Simulation summary

[hybrid DFT (HSE06)] monoclinic hafnium oxide, indium-strontium pair (In_Hf–Sr_Hf) (remark: the host may rearrange around In_Hf–Sr_Hf(0); the host may rearrange around Sr_Hf(+1)): Eb (energy released on pairing) for In_Hf⁻ + Sr_Hf⁺ → (In_Hf–Sr_Hf)⁰ = 0.79 eV
[hybrid DFT (HSE06)] monoclinic zirconia, scandium-yttrium pair (Sc_Zr–Y_Zr) (remark: the host may rearrange around Sc_Zr–Y_Zr(0)): Eb (energy released on pairing) for neutral defects = 1.36 eV
[hybrid DFT (HSE06)] α-alumina, nitrogen-zinc pair (N_O–Zn_Al): Eb (energy released on pairing) for EF = Ev + Eg/2 = -0.65 eV, Eb (energy released on pairing) for n-type limit, EF = Ec = -0.65 eV, Eb (energy released on pairing) for neutral defects = 1.21 eV
[hybrid DFT (HSE06)] gallium nitride (GaN), arsenic-beryllium pair (As_N–Be_Ga) (remark: As_N–Be_Ga can rearrange into a lower defect): Eb (energy released on pairing) for EF = Ev + Eg/2 = 0.51 eV, Eb (energy released on pairing) for n-type limit, EF = Ec = 0.51 eV, Eb (energy released on pairing) for neutral defects = 1.49 eV
[PBE0] α-quartz silica in P3₂21, no. 154, carbon-lithium pair (C_O–Liᵢ): Eb (energy released on pairing) for C_O⁻ + Liᵢ⁺ → (C_O–Liᵢ)⁰ = 1.70 eV, Eb (energy released on pairing) for C_O²⁻ + Liᵢ⁺ → (C_O–Liᵢ)⁻ = 3.05 eV
[hybrid DFT (HSE06)] rutile germanium dioxide, antimony-vacancy pair (Sb_Ge–V_Ge) (remark: the host may rearrange around Sb_Ge–v_Ge(+1); v_Ge(0) can rearrange into a lower defect; the host may rearrange around v_Ge(0); v_Ge can rearrange into a lower defect): Eb (energy released on pairing) for Sb_Ge⁺ + V_Ge⁰ → (Sb_Ge–V_Ge)⁺ = 0.66 eV
[hybrid DFT (HSE06)] monoclinic gallium oxide, hafnium-sulfur pair (Hf_Ga–S_O): Eb (energy released on pairing) for EF = Ev + Eg/2 = -0.56 eV, Eb (energy released on pairing) for n-type limit, EF = Ec = -0.56 eV, Eb (energy released on pairing) for neutral defects = -0.56 eV
[hybrid DFT (HSE06)] monoclinic IGZO (InGaZnO₄) in P2/m, no. 10, gallium-zinc pair (Ga_Zn–Zn_Ga), ordered mixed crystal: Eb (energy released on pairing) for Ga_Zn⁺ + Zn_Ga⁰ → (Ga_Zn–Zn_Ga)⁺ = 0.10 eV, Eb (energy released on pairing) for Ga_Zn⁺ + Zn_Ga⁻ → (Ga_Zn–Zn_Ga)⁰ = 0.52 eV
[hybrid DFT (HSE06)] aluminum nitride (AlN), oxygen-titanium pair (O_N–Ti_Al): Eb (energy released on pairing) for p-type limit, EF = Ev = -0.76 eV, Eb (energy released on pairing) for EF = Ev + Eg/2 = -0.46 eV, Eb (energy released on pairing) for n-type limit, EF = Ec = 0.61 eV, Eb (energy released on pairing) for neutral defects = 1.57 eV
[DFT (r2SCAN)] zinc-blende SiGe in F-43m, interstitial H next to interstitial O, an ordered alloy: Eb (energy released on pairing) for Hᵢ⁺ + Oᵢ⁰ → (Hᵢ–Oᵢ)⁺ = 0.44 eV, Eb (energy released on pairing) for Hᵢ⁻ + Oᵢ⁰ → (Hᵢ–Oᵢ)⁻ = 0.26 eV
[DFT (r2SCAN)] 3C-silicon carbide in F4̄3m, no. 216, boron-vacancy pair (B_Si–V_Si) (remark: B_Si–v_Si can rearrange into a lower defect; v_Si can rearrange into a lower defect): Eb (energy released on pairing) for B_Si⁻ + V_Si⁰ → (B_Si–V_Si)⁻ = 0.20 eV, Eb (energy released on pairing) for B_Si⁻ + V_Si⁻ → (B_Si–V_Si)²⁻ = -0.27 eV
[hybrid DFT (HSE06)] beta-Si3N4 in P63/m, Mg on Si's site next to Ti on Si's site (remark: the host may rearrange around Mg_Si–Ti_Si(+1)): Eb (energy released on pairing) for Mg_Si⁰ + Ti_Si⁰ + h⁺ → (Mg_Si–Ti_Si)⁺ = 0.79 eV
[hybrid DFT (HSE06)] monoclinic ordered Hf₀.₅Zr₀.₅O₂ in Pc, no. 7, gallium-titanium pair (Ga_Hf–Ti_Hf), ordered mixed crystal (remark: the host may rearrange around Ga_Hf–Ti_Hf(+1); the host may rearrange around Ga_Hf(+1)): Eb (energy released on pairing) for Ga_Hf⁺ + Ti_Hf⁰ → (Ga_Hf–Ti_Hf)⁺ = 0.37 eV
[DFT (r2SCAN)] silicon (Si), germanium-phosphorus pair (Ge_Si–P_Si): Eb (energy released on pairing) for Ge_Si⁰ + P_Si⁺ → (Ge_Si–P_Si)⁺ = -0.01 eV